Hf0.5Zr0.5O2 in the polar orthorhombic Pca2_1 structure with Al replacing 3.12% and Ga replacing 3.12% of the cations, charge-balanced by vacancies on 1.56% of the O sites, stress-free, one Hf15Zr15AlGaO63 SQS, most favourable unconstrained ferroelectric reversal path identified in a cell of 32 f.u. by r²SCAN (remark: not checked against measurements) → polarization reversal barrier 29.0 meV per formula unit
amorphous In-Ga-Zn-O (In:Ga:Zn = 10:1:1), hydroxyl's O at an O vacancy holding two H (charge +2) by r2SCAN ΔSCF (remark: a learned potential made the glass; without the cell's charged background, about 0.2 eV higher per unit of positive charge) → mean O 1s core-level binding-energy shift over 4 sites (relative to the O mean in the defect-free film) 1.46 eV, O 1s BE shift vs. the defect-free film's O mean (lowest of 4 sites) 1.18 eV, highest O 1s core-level shift among 4 sites, relative to the mean O 1s binding energy of the defect-free film 1.70 eV
Ta_6 cluster adsorbed on bare tetragonal W2N(001) adopting the β-Mo2N structure, most stable structure located, not reacted with the substrate by RPBE (remark: the same calculation in r2SCAN+rVV10 missed its lab check; a larger cell may hold a lower, longer shape; rests on an intact structure that is metastable against reacting with the surface; the surface is metastable, as it has a lower form) → average adatom–adatom binding energy per atom of the cluster, isolated-adatom reference (positive = attractive) 0.80 eV, adatom detachment energy (one atom, final state an isolated adatom) 0.97 eV, formation energy per metal atom (reference: bulk metal) 0.89 eV, cohesive energy per atom of the adsorbed cluster, including its bonding to the surface, vs. free atoms (positive = bound) 6.59 eV, energy to split into supported clusters of 4 and 2 atoms 1.43 eV, energy to split into supported clusters of 3 and 3 atoms 2.06 eV
amorphous In-Ga oxide (In:Ga = 2:1), In atom (bonded to 5 O and 1 H; to 6 O without the defect; 2.11 Å from the defect) at an O vacancy holding one H (charge +1; as H on metal; the missing O was bonded to 2 In and 1 Ga; nearest metals In at 2.0 Å, In at 2.1 Å, Ga at 2.8 Å, In at 3.1 Å and Ga at 3.2 Å) by LAK on r2SCAN geometries (remark: such values missed their lab check, which had only other elements; a learned potential made the glass; includes a lasting rearrangement of the glass) → quadrupole coupling constant C_Q of ¹¹⁵In 204 MHz
clean Si(100)-p(2×2) with buckled dimers, surface Si atom (bonded to 3 Si, and to C of the adsorbate; 0.5 Å below the adsorbate-free surface's top heavy atom) beside intact adsorbed CO, surface concentration Γ = 0.85 nm⁻² by r2SCAN on r2SCAN+rVV10 geometries → Bader effective charge of silicon in the ground state 0.18 e, Bader charge of Si with the core hole (hole charge included) -0.38 e
alpha-aluminium oxide (space group R-3c), S_O by DD-RSH-CAM (remark: the host's gap may be too wide) → (4+/2+) charge transition level above the VBM 2.60 eV, (4+/2+) charge transition level below the CBM 7.38 eV, (2+/0) charge transition level above the VBM 3.08 eV, (2+/0) charge transition level below the CBM 6.90 eV
wurtzite ZnO with Be on 8.33% of the cation sites, (0001) film at -3% biaxial strain, one quasi-random Zn44Be4O48 cell, single domain by DFT-LDA (remark: not checked against measurements) → e33 0.96 C m⁻², e31 -0.88 C m⁻², e15 -0.65 C m⁻², piezoelectric modulus e31,f of a laterally clamped film -1.30 C m⁻²
cubic In3AlAs4 (space group P-43m), N_As, ordered alloy, chemical potentials referenced to the elemental phases by rev-vdW-DF2 with HSE06 band edges (remark: not checked against measurements) → formation energy with the Fermi level at midgap 0.64 eV, defect charge state q (EF at midgap) 0.00 e